Simulation summary

Al₃Ni₁₂V₂Zr₁₃ (Pm), widely separated impurity pair / DFT-PBEsol / shortest distance between the two V atoms: 5.651 Å